Computed values

Compound	Symmetry	Case	Method	Result
CoCu	P-6m2	(11-20) face, 8.6 Å thick layer	PW91	workfunction 4.53 eV
MoCo<sub>2</sub>B<sub>4</sub>	Immm	(001) face, 6.2 Å thick layer	PBEsol	average nearest-neighbor distance 1.924 angstrom; slab thickness d between the centres of the outermost atoms 4.431 angstrom; shortest interatomic contact 1.794 angstrom